| formula | case | theory | remark | result |
|---|---|---|---|---|
| hydrogenated amorphous silicon carbide (SiC:H) with 42% H (modelled as Si40C44H60) | one H2O molecule, at one cell's bottleneck, centred 1.4 Å from the nearest atom of the undisturbed glass, closest contact H to H 1.45 Å, at the transition state | r²SCAN+rVV10 | the glass is a bond-switching model | Bader charge q_mol of the molecule -0.04 e; greatest distance between bonded atoms of the molecule 0.976 angstrom; maximum atomic displacement of the glass 1.14 angstrom; deformation energy of the glass 0.29 eV |
| amorphous SiBCN with 8% H (modelled as Si28B24N54C8H10) | one triplet O2 molecule, at one cell's lowest site, centred 2.52 Å from the nearest atom of the undisturbed glass, closest contact O to H 2.30 Å, at rest | r²SCAN+rVV10 | the glass is a bond-switching model; the search can miss sites where the gas takes an electron or reacts | Bader charge q_mol of the molecule -0.08 e; spin population on the molecule normalised to that of the free molecule 0.97; intramolecular bond distance 1.231 angstrom; maximum atomic displacement of the glass 0.05 angstrom; deformation energy of the glass 0.01 eV |
| organosilica glass (SiCOH) with Si:CH3 = 3:1 (model composition Si₃₀C₁₀O₅₅H₃₀) | one NH3 molecule, energetically preferred site in one glass model, centered 2.68 Å from the nearest atom of the unperturbed network, closest approach H–H at 2.51 Å, guest at rest | r²SCAN+rVV10 | the glass is a bond-switching model | Bader charge q_mol of the molecule 0.02 e; greatest distance between bonded atoms of the molecule 1.021 angstrom; maximum atomic displacement of the glass 0.24 angstrom; deformation energy of the glass 0.02 eV |
| carbon-doped oxide (SiCOH) with one CH3 per Si (amorphous Si₂₂C₂₂O₃₃H₆₆ model) | one H2O molecule, site of lowest insertion energy in one supercell, nearest atom of the unperturbed glass 2.72 Å from its center, tightest contact H–O 2.14 Å, thermal motion neglected | r²SCAN+rVV10 | the glass is a bond-switching model | Bader charge q_mol of the molecule -0.02 e; greatest distance between bonded atoms of the molecule 0.972 angstrom; maximum atomic displacement of the glass 0.26 angstrom; deformation energy of the glass 0.04 eV |
| amorphous hydrogenated silicon nitride (SiN:H) with 20 atomic percent hydrogen (simulation cell Si₄₄N₆₂H₂₆) | one NH3 molecule, site of lowest insertion energy in one supercell, nearest atom of the unperturbed glass 2.23 Å from its center, tightest contact N–H 2.13 Å, thermal motion neglected | r²SCAN+rVV10 | the glass is a bond-switching model; for the intact gas, which may also react with the glass | Bader charge q_mol of the molecule 0.02 e; greatest distance between bonded atoms of the molecule 1.027 angstrom; maximum atomic displacement of the glass 0.15 angstrom; deformation energy of the glass 0.05 eV |
| amorphous-phase TiSi₂O₆ | one H2 molecule, site of lowest insertion energy in one supercell, nearest atom of the unperturbed glass 2.41 Å from its center, tightest contact H–O 2.29 Å, thermal motion neglected | r²SCAN+rVV10 | a learned potential made the glass | Bader charge q_mol of the molecule 0.01 e; intramolecular bond distance 0.755 angstrom; maximum atomic displacement of the glass 0.14 angstrom; deformation energy of the glass 0.04 eV |
| amorphous SiOₓ with x = 1.5 (modelled as Si44O66) | one H2O molecule, at one cell's bottleneck, in a ring of 7 Si and 6 O atoms, centred 1.92 Å from the nearest atom of the undisturbed glass, closest contact H to O 1.60 Å, at the transition state | r²SCAN+rVV10 | the glass is a bond-switching model | Bader charge q_mol of the molecule -0.03 e; greatest distance between bonded atoms of the molecule 0.975 angstrom; maximum atomic displacement of the glass 0.62 angstrom; deformation energy of the glass 0.70 eV |
| amorphous hydrogenated silicon with 10 at.% hydrogen content (simulated as H₁₂Si₁₀₈) | one H2 molecule, at one cell's bottleneck, in a ring of 15 Si atoms, centred 1.4 Å from the nearest atom of the undisturbed glass, closest contact H to H 1.62 Å, at the transition state | r²SCAN+rVV10 | a learned potential made the glass; for the intact gas, which may also react with the glass | Bader charge q_mol of the molecule -0.05 e; intramolecular bond distance 0.744 angstrom; maximum atomic displacement of the glass 0.61 angstrom; deformation energy of the glass 0.35 eV |
| non-crystalline silicon oxycarbide containing 9 atom % C but no H (simulation cell Si₄₂C₁₀O₆₄) | one NH3 molecule, at the saddle point of the bottleneck found in one amorphous cell, encircled by 14 Si, 2 C and 12 O atoms, centered 2.97 Å from the closest unperturbed network atom, H and O making the closest contact at 2.45 Å | r²SCAN+rVV10 | the glass is a bond-switching model; for the intact gas, which may also react with the glass; a lower path may be missing | Bader charge q_mol of the molecule 0.01 e; greatest distance between bonded atoms of the molecule 1.019 angstrom; maximum atomic displacement of the glass 0.05 angstrom; deformation energy of the glass 0.02 eV |
| amorphous-phase SiO₂ | one NH3 molecule, transition-state structure in the ring of 9 Si and 9 O forming one cell's limiting constriction, whose centre lies 1.99 Å from the nearest atom of the undistorted network, shortest contact 2.14 Å from guest H to host O | r²SCAN+rVV10 | a learned potential made the glass; a lower path may be missing | Bader charge q_mol of the molecule 0.05 e; greatest distance between bonded atoms of the molecule 1.021 angstrom; maximum atomic displacement of the glass 0.50 angstrom; deformation energy of the glass 0.99 eV |
| organosilicate glass (SiCOH) with CH3/Si = 2/3 (Si₂₇C₁₈O₄₅H₅₄ model) | one CH4 molecule, at the transition state in the bottleneck of one cell, centered 1.98 Å from the nearest atom of the unperturbed glass, shortest contact H···H 2.02 Å | r²SCAN+rVV10 | the glass is a bond-switching model; one of the path's saddles is unconfirmed, so the barrier may be too low | Bader charge q_mol of the molecule 0.00 e; greatest distance between bonded atoms of the molecule 1.091 angstrom; maximum atomic displacement of the glass 0.99 angstrom; deformation energy of the glass 0.15 eV |
| hydrogenated amorphous carbon with 36 atomic percent hydrogen (simulated as C₉₆H₅₄) | one CH4 molecule, at the transition state in the bottleneck of one cell, centered 1.8 Å from the nearest atom of the unperturbed glass, shortest contact H···H 1.66 Å | r²SCAN+rVV10 | the glass is a bond-switching model; a lower path may be missing | Bader charge q_mol of the molecule 0.00 e; greatest distance between bonded atoms of the molecule 1.086 angstrom; maximum atomic displacement of the glass 0.43 angstrom; deformation energy of the glass 0.53 eV |
| amorphous-phase Al₂O₃ | one N2 molecule, saddle-point configuration in one cell's bottleneck window, ringed by 5 Al and 5 O, centered 1.66 Å from the nearest glass atom before guest insertion, minimum N–Al separation 2.02 Å | r²SCAN+rVV10 | a learned potential made the glass; bonds of the glass change; for the intact gas, which may also react with the glass; the gas is partly an ion, which semilocal DFT favours; a lower path may be missing | Bader charge q_mol of the molecule -0.39 e; intramolecular bond distance 1.139 angstrom; maximum atomic displacement of the glass 0.78 angstrom; deformation energy of the glass 2.32 eV |
| P-doped amorphous SiO2 (PSG) with eight Si atoms for every P atom (simulation cell Si₃₂P₄O₇₄) | one NH3 molecule, site of lowest insertion energy in one supercell, nearest atom of the unperturbed glass 2.26 Å from its center, tightest contact N–Si 2.00 Å, thermal motion neglected | r²SCAN+rVV10 | the glass is a bond-switching model | Bader charge q_mol of the molecule 0.07 e; greatest distance between bonded atoms of the molecule 1.023 angstrom; maximum atomic displacement of the glass 0.39 angstrom; deformation energy of the glass 1.19 eV |
| hydrogenated amorphous silicon carbonitride (SiCN:H) with 39% H (modelled as Si36N22C28H54) | one NH3 molecule, at one cell's bottleneck, in a ring of 13 Si, 10 C and 3 N atoms, centred 1.84 Å from the nearest atom of the undisturbed glass, closest contact H to H 2.01 Å, at the transition state | r²SCAN+rVV10 | the glass is a bond-switching model | Bader charge q_mol of the molecule 0.02 e; greatest distance between bonded atoms of the molecule 1.021 angstrom; maximum atomic displacement of the glass 1.05 angstrom; deformation energy of the glass 0.32 eV |
| amorphous SiO2 with one OH group to six Si (modelled as Si36O75H6) | one HF molecule, at one cell's bottleneck, in a ring of 11 Si and 11 O atoms, centred 1.67 Å from the nearest atom of the undisturbed glass, closest contact H to O 1.47 Å, at the transition state | r²SCAN+rVV10 | the glass is a bond-switching model | Bader charge q_mol of the molecule -0.05 e; intramolecular bond distance 0.998 angstrom; maximum atomic displacement of the glass 0.77 angstrom; deformation energy of the glass 0.65 eV |